| Compound | Symmetry | Case | Method | Defect formation energy [eV] |
|---|---|---|---|---|
| NbO2 | I41/a | neutral O vacancy (site 2 of 2), 24-atom cell, Nb-rich | PBEsol | 2.02 |
| Nb2CN | Pmmn | C_N^0 center, 32-atom cell, from the pure elements | PBEsol | 1.14 |